Q: What does HSE06 hybrid DFT give for strontium metaborate (SrB2O4) (space group Pbcn)?
A: The calculated min. direct gap is 6.93 eV.

Q: What does HSE06+D3 give for SnCaS2 (space group R-3m)?
A: The calculated band-gap energy is 1.7 eV.

Task: estimate the r²SCAN+rVV10 result for Ge2Ta2O7(010) surface (space group Cmc21).
Answer: surface energy per unit area 0.8 J/m^2

Task: estimate the r²SCAN+U result for Ni11V8O32 (space group P-1).
Answer: formation enthalpy -1.8 eV atom⁻¹

Task: estimate the r2SCAN meta-GGA result for Rh5Cd2SiB2 (space group P2/m) (no spin).
Answer: formation enthalpy -0.4 eV atom⁻¹

Task: estimate the r²SCAN+rVV10 result for CsHf2GeTe2 (space group P63/mmc).
Answer: theoretical density 8.03 g cm⁻³, energy relative to competing phases 46 meV/atom, cohesive energy per atom 4.86 eV atom⁻¹ and density of states at the Fermi level 0.23 per eV per atom

Task: estimate the r2SCAN meta-GGA result for Zr3Fe4Ge2Si2 (space group Immm).
Answer: formation enthalpy -0.6 eV atom⁻¹

Q: What does HSE06 hybrid DFT give for Dy2Pt2O7 (space group Fd-3m) (remark: 4f levels left out)?
A: The calculated min. direct gap is 3.61 eV.

Task: estimate the r²SCANh result for TaCoSi (space group F-43m).
Answer: calculated band-gap energy 1.9 eV

Q: What does r2SCAN meta-GGA give for the (11-22) surface of Y5Ge3 (space group P63/mcm)?
A: The surface energy per unit area is 1.2 J/m^2.

Task: estimate the HSE06 hybrid DFT result for PtBaTe2 (space group Cmcm).
Answer: calculated band-gap energy 0.1 eV

Task: estimate the r2SCAN meta-GGA result for In2CuAsS2 (space group I-4m2).
Answer: volume 24 Å3/atom

Task: estimate the r2SCAN meta-GGA result for SnRh2Zn3O8 (space group C2/m).
Answer: theoretical density 6.82 g cm⁻³ and cohesive energy per atom 4.38 eV atom⁻¹

Task: estimate the HSE06 hybrid DFT result for La2Ta2O7Cl2 (space group C2/m).
Answer: calculated min. direct gap 4.27 eV

Q: What does r2SCAN meta-GGA give for Pb2Zr(10-13) surface (space group P6222) (remark: perhaps lowered by a distortion)?
A: The surface energy per unit area is 0.8 J/m^2.

Task: estimate the r2SCAN meta-GGA result for TiAl5 (space group P4/nmm).
Answer: theoretical density 3.20 g cm⁻³, cohesive energy per atom 4.03 eV atom⁻¹ and density of states at the Fermi level 0.434 per eV per atom

Q: What does r2SCAN meta-GGA give for SnRu4Sc2Te(113) surface (space group P4/mmm)?
A: The surface energy per unit area is 1.9 J/m^2.

Task: estimate the r2SCAN meta-GGA result for WC-type tungsten mononitride(10-10) surface.
Answer: surface energy per unit area 1.5 J/m^2

Q: What does HSE06 hybrid DFT give for V11Gd12O36 (space group P-1)?
A: The calculated band-gap energy is 1.6 eV.

Q: What does r2SCAN meta-GGA give for Sc3B4Sb (space group P-6m2)?
A: The modulus of rigidity is 117 GPa and the E is 277 GPa.

Task: estimate the r²SCAN+U, scaled to measurement result for Ba2CaB2O6 (space group C2/m).
Answer: Mn²⁺ emission energy (r2SCAN+U) 2.02 eV

Q: What does r²SCAN+U give for V2Ca5O10(001) surface (space group P21/c)?
A: The surface energy per unit area is 0.7 J/m^2.

Task: estimate the r²SCAN+rVV10 result for Ir9La4Si2(0001) surface (space group P-3m1).
Answer: surface energy per unit area 2.1 J/m^2

Task: estimate the r²SCAN+rVV10 result for Mn5Pb2O12 (space group P-1).
Answer: largest local moment 2.51 μ_B, spontaneous magnetization 0.00 T and lowest energy among non-FM spin configurations, referenced to FM -4 meV per magnetic atom